Computed values

barium dititanate (BaTi2O5) (space group Pmmn) was studied in r2SCAN, where its net spin moment equals 0.00 μ_B/atom. Ba1 K2 Pt1 Se5 (space group P2_1/m) was studied in r2SCAN+rVV10, where its net spin moment equals 0.00 μ_B/atom. Mg1 Nb3 O6 (space group C2/m) was studied in r2SCAN, where its net spin moment equals 0.10 μ_B/atom. B2 Co3 Ta1 (space group P6/mmm) was studied in PBE, where its net spin moment equals 0.00 μ_B/atom. La2 O5 Os1 (space group I4/m) was studied in PBE, where its net spin moment equals 0.00 μ_B/atom. Cr2 Cs1 F6 (space group Imma) was studied in r2SCAN+U+rVV10 (remark: the magnetic order is undecided), where its net spin moment equals 0.78 μ_B/atom. Within r2SCAN, lithium magnesium germanate (Li2MgGeO4) (space group C222_1) is found to have a net spin moment of 0.00 μ_B/atom. fluorite-type barium fluoride was studied in r2SCAN, where its net spin moment equals 0.00 μ_B/atom. Within PBE, La2 Mg3 Tb3 (space group Pn-3m) (remark: 4f moments left out) is found to have a net spin moment of 0.00 μ_B/atom. Within r2SCAN, Al2 Cr1 Tc1 (space group Fm-3m) is found to have a net spin moment of 0.95 μ_B/atom. Within r2SCAN, LaTc3Si2 (space group P6/mmm) is found to have a net spin moment of 0.33 μ_B/atom. CaCuSi (space group P-6m2) was studied in r2SCAN, where its net spin moment equals 0.00 μ_B/atom. Cd1 In2 Zr1 (space group I4/mmm) was studied in r2SCAN, where its net spin moment equals 0.00 μ_B/atom. Within r2SCAN+U+rVV10, cubic perovskite BaVO3 is found to have a net spin moment of 0.20 μ_B/atom. Within r2SCAN+rVV10, vacancy-ordered double perovskite K2SnI6 (space group Fm-3m) is found to have a net spin moment of 0.00 μ_B/atom. Al11 Tc4 (space group P-1) was studied in r2SCAN, where its net spin moment equals 0.00 μ_B/atom. Within r2SCAN, K3PrS3 (space group R3c) (remark: 4f moments left out) is found to have a net spin moment of 0.00 μ_B/atom. K2SnF6 (space group Fm-3m) was studied in r2SCAN+U, where its net spin moment equals 0.00 μ_B/atom. Within optB86b-vdW, yttrium oxychloride (YOCl) (space group Pmmn) is found to have a net spin moment of 0.00 μ_B/atom. As1 Ni6 (space group P6_3/m) was studied in PBE, where its net spin moment equals 0.00 μ_B/atom. Within r2SCAN+U, Cr2 F9 K1 Mg1 (space group P3m1) is found to have a net spin moment of 0.00 μ_B/atom. Er3 Os1 Si2 (space group P6_3/mcm) was studied in r2SCAN (remark: 4f moments left out), where its net spin moment equals 0.00 μ_B/atom. Mg1 Ni1 Sc1 (space group Cmcm) was studied in r2SCAN, where its net spin moment equals 0.00 μ_B/atom. Within vdW-DF3-opt2, indium monoselenide (InSe) (space group Iba2) is found to have a net spin moment of 0.00 μ_B/atom. Within r2SCAN, B4 Ru1 W1 (space group P-6m2) is found to have a net spin moment of 0.00 μ_B/atom. lutetium cobaltite (LuCoO3) (space group P-3m1) was studied in r2SCAN+U (remark: the magnetic order is undecided), where its net spin moment equals 0.00 μ_B/atom. zirconium silicon selenide (ZrSiSe) (space group P4/nmm) was studied in PBE, where its net spin moment equals 0.00 μ_B/atom. BaZnOTe (space group Cmcm) was studied in HSEsol, where its net spin moment equals 0.00 μ_B/atom. Within HSE06, yttrium oxyfluoride (YOF) (space group Pca2_1) is found to have a net spin moment of 0.00 μ_B/atom. Within vdW-DF3-opt2, actinium oxybromide (AcOBr) (space group P4/nmm) is found to have a net spin moment of 0.00 μ_B/atom. Within r2SCAN, Ag1 La3 Ni1 O6 (space group R-3c) is found to have a net spin moment of 0.00 μ_B/atom. CsGaSn2Te6 (space group P1) was studied in r2SCAN+rVV10, where its net spin moment equals 0.00 μ_B/atom.